Formula  Space group  Functional  Result
Po1 S5 Tl12  C2/m, monoclinic  r2SCAN+rVV10  resistivity times mean free path along worst axis 334 ×10⁻¹⁶ Ω m²
Fe1 Mn2  Cm, monoclinic  r2SCAN meta-GGA  resistivity times mean free path along worst axis 59.8 ×10⁻¹⁶ Ω m²
Pd2 Rh2 Sb4 Sr3  P-3m1, trigonal  r2SCAN+rVV10  resistivity times mean free path along worst axis 744 ×10⁻¹⁶ Ω m²
B1 Ca1 Rh1  P4/nmm, tetragonal  r2SCAN+rVV10  resistivity times mean free path along worst axis 94.8 ×10⁻¹⁶ Ω m²
VB3  Amm2  r2SCAN meta-GGA  resistivity times mean free path along worst axis 19.8 ×10⁻¹⁶ Ω m²
Au4 La1 Zn6  P-6m2, hexagonal  r2SCAN meta-GGA  resistivity times mean free path along worst axis 17.1 ×10⁻¹⁶ Ω m²
Cu1 Ga2 La1 Pd4  R-3m, rhombohedral  r2SCAN meta-GGA  resistivity times mean free path along worst axis 22.5 ×10⁻¹⁶ Ω m²
BaSrCa2Rh  P4/mmm  r2SCAN meta-GGA  resistivity times mean free path along worst axis 35.6 ×10⁻¹⁶ Ω m²; spin polarisation of current -36 %